First-principles data

According to r2SCAN, Y5Fe2Ag2 [Cmce] has a net magnetic moment μ of 0.0 μB/atom.
At the r²SCAN+rVV10 level, C13H8N3O7Re [P-1, No. 2] shows a ⟨q_Bader⟩(Re) of 1.59 e, a ⟨q_Bader⟩(C) of 0.69 e, a ⟨q_Bader⟩(O) of -1.22 e, a ⟨q_Bader⟩(N) of -1.34 e and a ⟨q_Bader⟩(H) of 0.25 e.
According to r2SCAN, LaIrC [P42/mmc] has an unscreened intraband plasma energy of 5.01 eV, a lowest of the three principal unscreened plasma energies of 2.99 eV, a plasmonic figure of merit −ε′/ε″ at 633 nm of 0.07, an αs (opaque sample) of 47 %, a T_vis of a 10 nm film of 39 % and a ⟨ε2^inter⟩ (800–2500 nm) of 16.
At the r²SCAN+U level, CaFe3Si4O12 [C2] shows a separation of the two highest valence bands in the VBM spin channel of 0.36 eV.
At the r2SCAN level, LaAu11Al [C2/m] shows a ⟨q_Bader⟩(La) of 1.82 e, a ⟨q_Bader⟩(Au) of -0.35 e and a ⟨q_Bader⟩(Al) of 1.97 e.
According to r2SCAN, Fe4Ge [I4/m, No. 87] has a theoretical energy band gap of 0.0 eV.
At the r²SCAN+rVV10 level, La4SnBiTe2 [P2/m] shows a lightness in the CIE L*a*b* color space of 66, a color coordinate a* of -2, a CIELAB yellow-blue coordinate b* of 2 and a CIELAB chroma C* of 3.
According to r2SCAN, Sc2PdAu [P4/mmm] has a shear elastic modulus of 37.7 GPa, a Young's modulus of 102 GPa, a Poisson's coefficient ν of 0.36, a mass per unit volume of 8.76 g/cm^3, an incompressibility K of 119 GPa and an elastic anisotropy index Aᵁ of 0.11.
According to r2SCAN, SrCu2GaSi [Imm2, No. 44] has a shear elastic modulus of 42.5 GPa, a Young's modulus of 108 GPa, a Poisson's coefficient ν of 0.27, a mass per unit volume of 5.74 g/cm^3, an incompressibility K of 78.8 GPa and an elastic anisotropy index Aᵁ of 0.41.
According to r2SCAN, Sr2RhPdSn4 [Amm2] (remark: metallic, and in good metals electrons carry most of the heat) has a K/μ of 2.21, a longitudinal acoustic velocity of 3.62 km/s, a shear-wave speed cs of 1.92 km/s, an average elastic wave velocity vm of 2.15 km/s, a characteristic Debye temperature Θ of 219 K and a κL,min of 0.49 W m⁻¹ K⁻¹.
According to r²SCAN shifted to the HSE06 gap, Fr2MgF4 [I4/mmm, No. 139] has an ordinary-ray index of refraction at a wavelength of 589 nm of 1.60 and a refractive index for 589 nm light polarised parallel to the c-axis of 1.59.
According to r²SCAN+rVV10, AgI4 [P1, No. 1] has a valence-band separation Ev1 − Ev2 of 0.10 eV.
According to r²SCAN+rVV10, Tl2TcBr5Cl [I4mm, No. 107] has an absolute local spin moment on Tc including SOC of 2.03 μ_B.
At the r²SCAN+rVV10 level, C9H18CoN3OS2 [P-1, No. 2] shows an E_form of -0.1 eV atom⁻¹.
At the r2SCAN level, HfZrIr2As2 [Pm, No. 6] shows an electron occupation of the 4s subshell per arsenic atom of 1.6, an occupied As 4s band center relative to the valence band maximum of -11.71 eV, an electron occupation of the 4p subshell per arsenic atom of 3.7 and an occupied As 4p band center relative to the valence band maximum of -3.90 eV.
According to r²SCAN+rVV10 shifted to the HSE06 gap, CdPuO2(TeO3)2 [C2/m, No. 12] has an index of refraction at 589 nm along a principal axis tilted 52° from a of 1.99, an index of refraction for b-polarized light (589 nm) of 2.13 and a refractive index at 31° from [001] at a wavelength of 589 nm of 2.23.
According to r²SCAN+rVV10, Sb5Se [Imm2] has an ωp of 5.75 eV, a vF,rms of 9.26 ×10⁵ m/s, a λ × ρ0 of 14.6 ×10⁻¹⁶ Ω m², a lowest free-carrier plasma energy of 2.58 eV, a maximum Drude plasma frequency of 6.97 eV and a product of bulk resistivity and mean free path (ρ0λ) along the optimal axis of 10.1 ×10⁻¹⁶ Ω m².
At the r2SCAN level, ZrV2Ru5B2 [P4/mbm, No. 127] shows an orbital-resolved DOS at EF for Zr 4d (eV⁻¹ per Zr atom) of 0.092, an orbital-resolved DOS at EF for V 3d (eV⁻¹ per V atom) of 0.45, an orbital-resolved DOS at EF for Ru 4d (eV⁻¹ per Ru atom) of 0.21 and an orbital-resolved DOS at EF for B 2p (eV⁻¹ per B atom) of 0.074.
According to r2SCAN, YAu4Zn2Al [R-3m, No. 166] has an imaginary part of the interband dielectric function at 3 eV of 11 and an imaginary part of the interband dielectric function at 5 eV of 5.9.
At the r²SCAN+rVV10 level, C4H16Cd2O15S [C2/c, No. 15] shows an E_form of -1.1 eV atom⁻¹.
At the r2SCAN level, Ni3RhIr2 [Fddd, No. 70] shows an electron occupation of the 3d subshell per nickel atom of 8.8, a centre of gravity of the occupied Ni 3d states with respect to the Fermi energy of -2.02 eV, an electron occupation of the 4d subshell per rhodium atom of 8.2, a centre of gravity of the occupied Rh 4d states with respect to the Fermi energy of -3.41 eV, an electron occupation of the 5d subshell per iridium atom of 7.9 and a centre of gravity of the occupied Ir 5d states with respect to the Fermi energy of -3.93 eV.
At the r2SCAN level, Pb3Bi2F12 [P1] shows a dNN(Bi–F) of 2.12 Å and a dNN(Pb–F) of 2.44 Å.
According to r²SCAN+rVV10, ThTe2Cl2 [C2/m, No. 12] has an imaginary part of the interband dielectric function at 3 eV of 2.7 and an imaginary part of the interband dielectric function at 5 eV of 4.2.
According to r²SCAN+rVV10, La3FeSb [Pm-3m, No. 221] has an unscreened intraband plasma energy of 4.73 eV, a first (lowest) plasmon energy of 10.20 eV, an αs (opaque sample) of 48 %, a T_vis of a 10 nm film of 24 % and a ⟨ε2^inter⟩ (800–2500 nm) of 18.